We ran transition-state theory on HSE06-D3(BJ)//r²SCAN+rVV10 with a ωB97M-V cluster correction on the reaction SbH3(g) → SbH2* + H* (dissociative adsorption) at the two atoms of one dimer (bare Si and bare Si) on otherwise H-passivated Si(001)-2×1 surface (2.36 nm² slab cell) (remark: r2SCAN+rVV10 missed its lab check on barriers) and found that its log₁₀ of the first-order rate constant for reaction from the adsorbed state, in s⁻¹, at 800 °C is 10.3 and its log₁₀ of the first-order rate constant for reaction from the adsorbed state, in s⁻¹, at 1000 °C is 10.7.

We ran transition-state theory on r²SCAN+rVV10 on the reaction O-H* + (O)2InMe* → (O)3In* + CH4 (later ligand exchange; following O-H* + InMe3 → O-InMe2* + CH4 and then O-H* + O-InMe2* → (O)2InMe* + CH4; the grafted In is bonded to two O of the surface) on OH-terminated amorphous SiO2 (4.1 OH/nm²) (1.45 nm² slab cell) (remark: this method missed its lab check on barriers; may be largely strain; one patch of a glass that a learned potential made) and found that its log10 k (s⁻¹) for barrier crossing from the initial state of the path, 100 °C is -4.3, its log10 k (s⁻¹) for barrier crossing from the initial state of the path, 200 °C is -0.8, its log10 k (s⁻¹) for barrier crossing from the initial state of the path, 300 °C is 1.5 and its log10 k (s⁻¹) for barrier crossing from the initial state of the path, 400 °C is 3.1.

When the reaction O-H* + TiCl4 → O-TiCl3* + HCl (first ligand exchange) on hydroxylated (-111) surface of monoclinic HfO2, bearing 2.3 terminal and 2.3 bridging OH groups per square nanometre (1.31 nm² slab cell) is calculated with transition-state theory on r²SCAN+rVV10 (remark: this method missed its lab check on barriers; a lower path may exist), the log₁₀ of the first-order rate constant for reaction from the adsorbed state, in s⁻¹, at 100 °C is 7.7, the log₁₀ of the first-order rate constant for reaction from the adsorbed state, in s⁻¹, at 200 °C is 8.6, the log₁₀ of the first-order rate constant for reaction from the adsorbed state, in s⁻¹, at 300 °C is 9.2 and the log₁₀ of the first-order rate constant for reaction from the adsorbed state, in s⁻¹, at 400 °C is 9.6.

We ran transition-state theory on ωB97M-V//r²SCAN+rVV10 with a CCSD(T) cluster correction on the reaction N-BCl2* + NH3 → N-BCl(NH2)* + HCl (co-reactant's ligand exchange; following N-H* + BCl3 → N-BCl2* + HCl; the grafted B is bonded to one NH of the surface) on β-Si3N4(0001) with 6.0 NH2 and 6.0 NH per nm² (1.50 nm² cell) (remark: r2SCAN+rVV10 missed its lab check on barriers; the products lie above the transition state) and found that its log₁₀ of the first-order rate constant for reaction from the adsorbed state, in s⁻¹, at 400 °C is 9.9.

When the reaction O-Si(OEt)3* + H2O → O-Si(OH)(OEt)2* + EtOH (co-reactant's ligand exchange; following O-H* + Si(OEt)4 → O-Si(OEt)3* + EtOH; the grafted Si is bonded to one O of the surface) on OH-terminated amorphous InGaZnO4 (6.9 OH/nm²) (1.16 nm² slab cell) is calculated with transition-state theory on HSE06-D3(BJ)//r²SCAN+rVV10 (remark: r2SCAN+rVV10 missed its lab check on barriers; one patch of a glass that a learned potential made; the barrier may be largely the molecule's release from another site), the log₁₀ of the first-order rate constant for reaction from the adsorbed state, in s⁻¹, at 300 °C is 1.0 and the log₁₀ of the first-order rate constant for reaction from the adsorbed state, in s⁻¹, at 400 °C is 2.7.

We ran transition-state theory on RPBE//r²SCAN+rVV10 on the reaction Al (adatom) + In (top layer) → Al (top layer) + In (adatom) (an adatom's exchange into the top layer) on clean InP(110) (1.47 nm² cell) (remark: not checked against measurements) and found that its log10 k (k in s⁻¹) at 400 °C is 7.1, its log10 k (k in s⁻¹) at 550 °C is 8.2 and its log10 k (k in s⁻¹) at 700 °C is 8.9.

When the reaction In (second layer) + Ge (top layer) → In (top layer) + Ge (second layer) (direct exchange between the top two layers; the two bonded atoms swap places directly, with no adatom or vacancy to help) on clean Si(001)-(2×1) capped with a single atomic layer of Ge (2.36 nm² slab cell) is calculated with transition-state theory on r²SCAN+rVV10 (remark: not checked against measurements), the log10 k (k in s⁻¹) at 400 °C is 7.1, the log10 k (k in s⁻¹) at 600 °C is 8.4, the log10 k (k in s⁻¹) at 800 °C is 9.3 and the log10 k (k in s⁻¹) at 1000 °C is 9.8.

When the reaction MoO2Cl2 → MoO2Cl* + Cl* (dissociative adsorption) on bare anatase TiO2 (101) slab (1.16 nm² slab cell) is calculated with transition-state theory on rev-vdW-DF2//r²SCAN+rVV10 (remark: r2SCAN+rVV10 missed its lab check on barriers; a lower path may exist), the log₁₀ of the first-order rate constant for reaction from the adsorbed state, in s⁻¹, at 100 °C is 10.5, the log₁₀ of the first-order rate constant for reaction from the adsorbed state, in s⁻¹, at 200 °C is 10.9, the log₁₀ of the first-order rate constant for reaction from the adsorbed state, in s⁻¹, at 300 °C is 11.2 and the log₁₀ of the first-order rate constant for reaction from the adsorbed state, in s⁻¹, at 400 °C is 11.4.

When the reaction SiH2Cl* → SiH2* + Cl* (further dissociation; following SiH2Cl2 → SiH2Cl* + Cl*; the grafted Si is bonded to two Ir of the surface) on bare Ir(111) (1.02 nm² cell) is calculated with transition-state theory on RPBE//r²SCAN+rVV10 (remark: not checked against measurements; a ligand had already left the adsorbed group, unlike in the equation; the starting fragment isn't quite the equation's), the log10 k (k in s⁻¹) at 100 °C is 9.2, the log10 k (k in s⁻¹) at 200 °C is 9.9, the log10 k (k in s⁻¹) at 300 °C is 10.3 and the log10 k (k in s⁻¹) at 400 °C is 10.6.

When the reaction O-H* + AlMe2Cl → O-AlMeCl* + CH4 (first ligand exchange) on OH-terminated amorphous Ta2O5 (4.7 OH/nm²) (1.27 nm² slab cell) is calculated with transition-state theory on r²SCAN+rVV10 (remark: this method missed its lab check on barriers; one patch of a glass that a learned potential made; other bonds change too), the log₁₀ of the first-order rate constant for reaction from the adsorbed state, in s⁻¹, at 100 °C is 5.4, the log₁₀ of the first-order rate constant for reaction from the adsorbed state, in s⁻¹, at 200 °C is 6.8, the log₁₀ of the first-order rate constant for reaction from the adsorbed state, in s⁻¹, at 300 °C is 7.8 and the log₁₀ of the first-order rate constant for reaction from the adsorbed state, in s⁻¹, at 400 °C is 8.5.

When the reaction SiH2* → SiH* + H* (decomposition of an adsorbed fragment; the group's H moves to a surface Si atom that is two bonds from its site) bridging the two atoms of one dimer (Si and Si) on otherwise clean 2×1-reconstructed Si(001) with one Ge atom at the closest like top site that shares no bond with the site (2.36 nm² slab cell) is calculated with transition-state theory on HSE06-D3(BJ)//r²SCAN+rVV10 (remark: r2SCAN+rVV10 missed its lab check on barriers; the path was followed in a higher electronic state), the log10 k (k in s⁻¹) at 400 °C is 4.5, the log10 k (k in s⁻¹) at 600 °C is 6.5, the log10 k (k in s⁻¹) at 800 °C is 7.7 and the log10 k (k in s⁻¹) at 1000 °C is 8.5.

When the reaction SiH2Cl2(g) → SiH2Cl* + Cl* (dissociative adsorption; SiH2Cl goes to the Si atom and Cl to the Ga atom) at the two atoms of one dimer (bare Si and bare Ga) on otherwise H-passivated Si(001)-2×1 surface (2.36 nm² slab cell) is calculated with transition-state theory on HSE06-D3(BJ)//r²SCAN+rVV10 (remark: r2SCAN+rVV10 missed its lab check on barriers), the log₁₀ of the first-order rate constant for reaction from the adsorbed state, in s⁻¹, at 800 °C is 10.1 and the log₁₀ of the first-order rate constant for reaction from the adsorbed state, in s⁻¹, at 1000 °C is 10.4.

We ran transition-state theory on HSE06-D3(BJ)//r²SCAN+rVV10 on the reaction H* + H* → H2(g) (recombinative desorption) at the two atoms of one dimer (Si-H and Si-H) on H-terminated Si(001)-(2×1) with a subsurface Sn neighbour (one atom, just below the reaction site) (2.36 nm² slab cell) (remark: r2SCAN+rVV10 missed its lab check on barriers) and found that its log10 k (k in s⁻¹) at 400 °C is -5.4, its log10 k (k in s⁻¹) at 600 °C is -1.0, its log10 k (k in s⁻¹) at 800 °C is 1.7 and its log10 k (k in s⁻¹) at 1000 °C is 3.5.

When the reaction Mg (adatom) + Ga (top layer) → Mg (top layer) + Ga (adatom) (an adatom's exchange into the top layer) on bare GaN(11-20) (1.14 nm² slab cell) is calculated with transition-state theory on RPBE//r²SCAN+rVV10 (remark: not checked against measurements), the log10 k (k in s⁻¹) at 700 °C is 9.9, the log10 k (k in s⁻¹) at 900 °C is 10.4 and the log10 k (k in s⁻¹) at 1100 °C is 10.8.

When the reaction MoCl5 → MoCl4* + Cl* (dissociative adsorption) on pristine Rh(111) surface (0.99 nm² slab cell) is calculated with transition-state theory on RPBE//r²SCAN+rVV10 (remark: r2SCAN+rVV10 missed its lab check on barriers; its electronic state is in doubt; r2SCAN+rVV10's magnetism here may be an artefact), the log₁₀ of the first-order rate constant for reaction from the adsorbed state, in s⁻¹, at 100 °C is 11.1, the log₁₀ of the first-order rate constant for reaction from the adsorbed state, in s⁻¹, at 200 °C is 11.5, the log₁₀ of the first-order rate constant for reaction from the adsorbed state, in s⁻¹, at 300 °C is 11.7 and the log₁₀ of the first-order rate constant for reaction from the adsorbed state, in s⁻¹, at 400 °C is 11.9.

We ran transition-state theory on RPBE//r²SCAN+rVV10 on the etch step *Al + *OH + HF(g) + NH3(g) → *Al-F + H2O(g) + NH3(g) (HF turning OH into H2O, with NH3 as the proton's relay) on amorphous Al2O3 surface with 7.2 OH nm⁻² (lateral cell area of 1.11 nm²) (remark: not checked against measurements; a barrierless path may exist; one patch of a glass that a learned potential made; the products lie above the transition state; the surface is metastable, as it has a lower form) and found that its log10 of the first-order rate constant in s⁻¹ for reaction of the adsorbed reactant at 25 °C is 9.4, its log10 of the first-order rate constant in s⁻¹ for reaction of the adsorbed reactant at 250 °C is 10.7 and its log10 of the first-order rate constant in s⁻¹ for reaction of the adsorbed reactant at 600 °C is 11.5.

When the reaction N-H* + AlEt3 → N-AlEt2* + C2H6 (first ligand exchange) on AlN(10-10) with Al-NH2 and N-H surface groups, one on each top Al and N atom (0.93 nm² slab cell) is calculated with transition-state theory on HSE06-D3(BJ)//r²SCAN+rVV10 (remark: r2SCAN+rVV10 missed its lab check on barriers), the log₁₀ of the first-order rate constant for reaction from the adsorbed state, in s⁻¹, at 100 °C is -1.9, the log₁₀ of the first-order rate constant for reaction from the adsorbed state, in s⁻¹, at 200 °C is 1.0, the log₁₀ of the first-order rate constant for reaction from the adsorbed state, in s⁻¹, at 300 °C is 2.9 and the log₁₀ of the first-order rate constant for reaction from the adsorbed state, in s⁻¹, at 400 °C is 4.3.

When the reaction O-H* + HfCl4 → O-HfCl3* + HCl (first ligand exchange) on hydroxylated monoclinic ZrO2(-111), with 2.3 terminal OH, 2.3 bridging OH and 2.3 H2O per nm² (1.33 nm² cell) is calculated with transition-state theory on rev-vdW-DF2//r²SCAN+rVV10 (remark: r2SCAN+rVV10 missed its lab check on barriers; a higher saddle may lie on the way; a lower path may exist; other bonds change too), the log10 of the first-order rate constant in s⁻¹ for barrier crossing from the adsorbed state at 100 °C is -4.2, the log10 of the first-order rate constant in s⁻¹ for barrier crossing from the adsorbed state at 200 °C is -0.5, the log10 of the first-order rate constant in s⁻¹ for barrier crossing from the adsorbed state at 300 °C is 1.8 and the log10 of the first-order rate constant in s⁻¹ for barrier crossing from the adsorbed state at 400 °C is 3.5.

When the etch step *Ga + *OH + HF(g) → *Ga-F + H2O(g) (HF turning OH into H2O) on GaN(10-10) with all top-layer Ga and N atoms singly terminated by OH and H, respectively (periodic slab with a lateral area of 0.99 nm²) is calculated with transition-state theory on r²SCAN+rVV10 (remark: not checked against measurements; the products lie above the transition state), the base-10 logarithm of the first-order rate constant in s⁻¹ for reaction of the adsorbed reactant at 25 °C is 9.6, the base-10 logarithm of the first-order rate constant in s⁻¹ for reaction of the adsorbed reactant at 250 °C is 10.7 and the base-10 logarithm of the first-order rate constant in s⁻¹ for reaction of the adsorbed reactant at 600 °C is 11.3.

When the etch step *AlCl2 + *Cl → AlCl3(g) (the Al is an adatom, and takes Cl from the terrace) on NiAl(110) at a terrace Cl density of 1.1 per nm² (lateral cell area of 0.92 nm²) is calculated with transition-state theory on r²SCAN+rVV10 (remark: not checked against measurements; a higher saddle may lie on the way; the products lie above the transition state), the log10 k for crossing the barrier at 25 °C (k in s⁻¹) is 8.4, the log10 k for crossing the barrier at 250 °C (k in s⁻¹) is 10.2 and the log10 k for crossing the barrier at 600 °C (k in s⁻¹) is 11.2.

We ran transition-state theory on HSE06-D3(BJ)//r²SCAN+rVV10 with a CCSD(T) cluster correction on the reaction NH2* → NH* + H* (decomposition of an adsorbed fragment; the group's H moves to a surface Si atom that is two bonds from its site) at two neighbouring atoms of a step's edge (Si-NH2 and bare Si) on stepped 4H-SiC(000-1) surface with bilayer steps, H-terminated except at the reaction site (2.62 nm² slab cell) (remark: r2SCAN+rVV10 missed its lab check on barriers) and found that its log10 k (k in s⁻¹) at 1100 °C is 6.3, its log10 k (k in s⁻¹) at 1350 °C is 7.3 and its log10 k (k in s⁻¹) at 1600 °C is 8.0.

When the reaction Te (adatom) + Si (top layer) → Te (top layer) + Si (adatom) (an adatom's exchange into the top layer) on clean Si(001)-2×1 at an in-plane strain of −1.5% (2.29 nm² slab cell) is calculated with transition-state theory on HSE06-D3(BJ)//r²SCAN+rVV10 (remark: not checked against measurements), the log10 k (k in s⁻¹) at 400 °C is -1.8, the log10 k (k in s⁻¹) at 600 °C is 1.6, the log10 k (k in s⁻¹) at 800 °C is 3.7 and the log10 k (k in s⁻¹) at 1000 °C is 5.2.

We ran transition-state theory on HSE06-D3(BJ)//r²SCAN+rVV10 with a ωB97M-V cluster correction on the reaction CH3* → CH2* + H* (decomposition of an adsorbed fragment; the group's H moves to a surface C atom that is two bonds from its site) at two neighbouring top atoms (C-CH3 and bare C) on otherwise H-covered diamond(111) (periodic cell with a 0.88 nm² cross section) (remark: r2SCAN+rVV10 missed its lab check on barriers) and found that its log₁₀ k at 700 °C (barrier crossing, k in s⁻¹) is 6.6, its log₁₀ k at 900 °C (barrier crossing, k in s⁻¹) is 7.7 and its log₁₀ k at 1100 °C (barrier crossing, k in s⁻¹) is 8.5.

When the reaction H* + H* → H2(g) (recombinative desorption) at neighbouring atoms of two dimers in one row (Si-H and Si-H) on otherwise clean 2×1-reconstructed Si(001) with one P atom at the closest like top site that shares no bond with the site (2.36 nm² slab cell) is calculated with transition-state theory on RPBE//r²SCAN+rVV10 (remark: r2SCAN+rVV10 missed its lab check on barriers; a bare dimer is flat rather than buckled in some state), the log10 k (k in s⁻¹) at 400 °C is -1.3, the log10 k (k in s⁻¹) at 600 °C is 2.2, the log10 k (k in s⁻¹) at 800 °C is 4.4 and the log10 k (k in s⁻¹) at 1000 °C is 6.0.

When the reaction Si2H6(g) → Si2H5* + H* (dissociative adsorption; Si2H5 goes to the Si atom and H to the As atom) at the two atoms of one dimer (bare Si and bare As) on 2×1 reconstruction of the clean Si(001) surface (2.36 nm² slab cell) is calculated with transition-state theory on rev-vdW-DF2//r²SCAN+rVV10 (remark: r2SCAN+rVV10 missed its lab check on barriers; a lower path may exist), the log₁₀ of the first-order rate constant for reaction from the adsorbed state, in s⁻¹, at 800 °C is 8.0 and the log₁₀ of the first-order rate constant for reaction from the adsorbed state, in s⁻¹, at 1000 °C is 8.7.

When the reaction CH3* + H* → CH4(g) (recombinative desorption) at two neighbouring top atoms (Ga-CH3 and Ga-H) on otherwise H-covered GaN(0001), with one Al atom in the nearest like top site that isn't bonded to the site (H on three top atoms in four, 1.05 nm² cell) is calculated with transition-state theory on RPBE//r²SCAN+rVV10 (remark: r2SCAN+rVV10 missed its lab check on barriers), the log10 k (k in s⁻¹) at 700 °C is 1.0, the log10 k (k in s⁻¹) at 900 °C is 3.1 and the log10 k (k in s⁻¹) at 1100 °C is 4.5.

We ran transition-state theory on HSE06-D3(BJ)//r²SCAN+rVV10 with a ωB97M-V cluster correction on the etch step (*Ge)2GeCl2 + Cl(g) → (*Ge)GeCl3 + *Ge• (Cl• breaking the Ge-Ge back bond; once the site has reacted with 1 Cl2) on (2×1) Ge(100) with Cl on every dimer atom, one each (lateral cell area of 1.28 nm²) (remark: r2SCAN+rVV10 missed its lab check on barriers; includes the strain of a crowded layer; semilocal DFT tends to lower or remove radicals' barriers; the path was followed in a higher electronic state) and found that its log10 of the first-order rate constant in s⁻¹ for reaction of the adsorbed reactant at 25 °C is 7.9, its log10 of the first-order rate constant in s⁻¹ for reaction of the adsorbed reactant at 250 °C is 9.5 and its log10 of the first-order rate constant in s⁻¹ for reaction of the adsorbed reactant at 600 °C is 10.3.